PET-MAD corrected by r2SCAN, by classical dynamics run on Ca2In2O5 (space group Pnma), element: O, temperature: 1200, vacancies: 2 finished: log₁₀ of the oxygen self-diffusion coefficient (or its upper limit) from molecular dynamics with a DFT-corrected interatomic potential at 1200 K with 2% of O sites vacant = -7.09 cm²/s, log₁₀ σ_O (ionic, 1200 K, 2% of O sites vacant, MD with DFT-corrected potential, value or upper limit) = -1.55 S/cm, activation energy for O diffusion with 2% O vacancies from MD with a DFT-corrected potential = 0.75 eV